DFT results

LaAlTeO$_6$ in P$\bar{3}$1c
functional: r2SCAN meta-GGA
crystallographic density D$_x$: 5.54 g/cm^3
energy relative to the most stable decomposition products: -25 meV per atom
cohesion energy: 5.57 eV/atom

MoTe$_2$OF$_5$ in P$\bar{1}$
functional: r²SCAN+rVV10
crystallographic density D$_x$: 4.52 g/cm^3
energy relative to the most stable decomposition products: 48 meV per atom
cohesion energy: 4.07 eV/atom

Ca$_4$AgTe$_5$ in P3m1
functional: r2SCAN meta-GGA
crystallographic density D$_x$: 4.64 g/cm^3
cohesion energy: 3.72 eV/atom
D(E$_F$): 0.431 per eV per atom

CuGe$_7$V$_8$O$_{32}$ in Cm
functional: r2SCAN meta-GGA
crystallographic density D$_x$: 5.36 g/cm^3
energy relative to the most stable decomposition products: 37 meV per atom
cohesion energy: 5.47 eV/atom

Sc$_{23}$Ga$_7$Sn$_2$O$_{48}$ in P1
functional: HSE06 hybrid DFT
crystallographic density D$_x$: 4.53 g/cm^3

W$_3$SbSe$_5$ in Cm
functional: r²SCAN+rVV10
crystallographic density D$_x$: 9.29 g/cm^3
energy relative to the most stable decomposition products: 121 meV per atom
cohesion energy: 5.00 eV/atom

NaLi5Ni6Sn6 in P21/m
functional: r2SCAN meta-GGA
crystallographic density D$_x$: 6.44 g/cm^3
energy relative to the most stable decomposition products: 50 meV per atom
cohesion energy: 3.39 eV/atom
D(E$_F$): 0.38 per eV per atom

Mn$_3$H$_{13}$P$_7$O$_{17}$ in P1
functional: r²SCAN+U+rVV10
crystallographic density D$_x$: 2.22 g/cm^3
energy relative to the most stable decomposition products: 33 meV per atom

NiSe$_2$O$_7$ in P2$_1$
functional: r²SCAN+U+rVV10
crystallographic density D$_x$: 3.92 g/cm^3
energy relative to the most stable decomposition products: 36 meV per atom

Sc$_7$GaN$_7$ in P3m1
functional: r2SCAN meta-GGA
crystallographic density D$_x$: 4.50 g/cm^3
energy relative to the most stable decomposition products: 118 meV per atom
cohesion energy: 6.22 eV/atom
D(E$_F$): 0.27 per eV per atom

YAuS$_2$ in R$\bar{3}$m
functional: r²SCAN+rVV10
crystallographic density D$_x$: 5.53 g/cm^3
energy relative to the most stable decomposition products: 72 meV per atom
cohesion energy: 5.02 eV/atom

K$_5$ErMo$_4$O$_{16}$ in C2/c
functional: r2SCAN meta-GGA
crystallographic density D$_x$: 3.85 g/cm^3
energy relative to the most stable decomposition products: 0 meV per atom

Sc$_2$FeRu$_2$Al in Cmcm
functional: r2SCAN meta-GGA
crystallographic density D$_x$: 6.50 g/cm^3
energy relative to the most stable decomposition products: 41 meV per atom
cohesion energy: 5.32 eV/atom
D(E$_F$): 0.68 per eV per atom

ZrPt$_3$ in P6$_3$/mmc
functional: r2SCAN meta-GGA
crystallographic density D$_x$: 17.25 g/cm^3
energy relative to the most stable decomposition products: -135 meV per atom
cohesion energy: 6.80 eV/atom
D(E$_F$): 0.14 per eV per atom

Ta$_5$S$_2$ in I4/mmm
functional: r2SCAN meta-GGA
crystallographic density D$_x$: 13.24 g/cm^3
cohesion energy: 7.12 eV/atom
D(E$_F$): 0.442 per eV per atom

Ta$_2$ReFeAl$_2$ in Cmcm
functional: r2SCAN meta-GGA
crystallographic density D$_x$: 12.14 g/cm^3
energy relative to the most stable decomposition products: 79 meV per atom
cohesion energy: 6.20 eV/atom
D(E$_F$): 0.57 per eV per atom

Pd$_3$CdB in Pm$\bar{3}$m
functional: r2SCAN meta-GGA
crystallographic density D$_x$: 10.04 g/cm^3
cohesion energy: 4.24 eV/atom
D(E$_F$): 0.585 per eV per atom

HfTi$_4$N$_5$ in I4/mmm
functional: r2SCAN meta-GGA
crystallographic density D$_x$: 7.31 g/cm^3
energy relative to the most stable decomposition products: 29 meV per atom
cohesion energy: 6.81 eV/atom
D(E$_F$): 0.43 per eV per atom

ScTiN$_2$ in R$\bar{3}$m, non-spin-polarized
functional: r2SCAN meta-GGA
crystallographic density D$_x$: 4.87 g/cm^3
cohesion energy: 6.64 eV/atom
D(E$_F$): 0.325 per eV per atom

Ti$_{22}$N$_{29}$ in C2/m
functional: r2SCAN meta-GGA
crystallographic density D$_x$: 4.49 g/cm^3
energy relative to the most stable decomposition products: 69 meV per atom
cohesion energy: 6.39 eV/atom
D(E$_F$): 0.10 per eV per atom

La$_4$MgSi$_4$ in Pnma
functional: r2SCAN meta-GGA
crystallographic density D$_x$: 4.91 g/cm^3
energy relative to the most stable decomposition products: 197 meV per atom
cohesion energy: 4.58 eV/atom
D(E$_F$): 0.52 per eV per atom

LiBaLaMoO$_6$ in R3
functional: r2SCAN meta-GGA
crystallographic density D$_x$: 6.11 g/cm^3
energy relative to the most stable decomposition products: 32 meV per atom
cohesion energy: 5.88 eV/atom

La$_4$O$_4$(O$_2$)$_3$ in C2/m
functional: r2SCAN meta-GGA
crystallographic density D$_x$: 5.07 g/cm^3
energy relative to the most stable decomposition products: 89 meV per atom
cohesion energy: 5.76 eV/atom

rhombohedral calcium uranate
functional: r2SCAN meta-GGA
crystallographic density D$_x$: 7.44 g/cm^3
energy relative to the most stable decomposition products: -121 meV per atom
cohesion energy: 6.63 eV/atom
experimental value: density 7.45 g/cm³

BiTe in P-3m1
functional: DFT (PBEsol)
crystallographic density D$_x$: 8.31 g/cm^3
energy relative to the most stable decomposition products: 3 meV per atom
D(E$_F$): 0.02 per eV per atom
experimental value: density 8.16 g/cm³ (tsumoite, measured specific gravity)

GaBAs2 in Pna21
functional: r2SCAN meta-GGA
crystallographic density D$_x$: 5.40 g/cm^3
energy relative to the most stable decomposition products: 115 meV per atom
cohesion energy: 3.87 eV/atom

MoB6O12 in R-3
functional: r²SCAN+rVV10
crystallographic density D$_x$: 2.87 g/cm^3
energy relative to the most stable decomposition products: 88 meV per atom
cohesion energy: 6.50 eV/atom

CsInHfBr$_6$ in F$\bar{4}$3m
functional: r²SCAN+rVV10
crystallographic density D$_x$: 5.08 g/cm^3
energy relative to the most stable decomposition products: 12 meV per atom
cohesion energy: 3.68 eV/atom

Ti2Si2AsTe in P4/nmm
functional: r2SCAN meta-GGA
crystallographic density D$_x$: 5.73 g/cm^3
cohesion energy: 4.62 eV/atom
D(E$_F$): 0.37 per eV per atom

SrPbV$_2$O$_8$ in C2/c
functional: r²SCAN+U
crystallographic density D$_x$: 4.71 g/cm^3

CaMgAl$_2$Te$_2$S$_3$ in P3m1
functional: r²SCAN+rVV10
crystallographic density D$_x$: 3.41 g/cm^3
energy relative to the most stable decomposition products: 41 meV per atom
cohesion energy: 4.21 eV/atom

Sc$_2$Zr$_3$N$_4$ in R$\bar{3}$m
functional: r2SCAN meta-GGA
crystallographic density D$_x$: 5.79 g/cm^3
cohesion energy: 6.72 eV/atom
D(E$_F$): 0.337 per eV per atom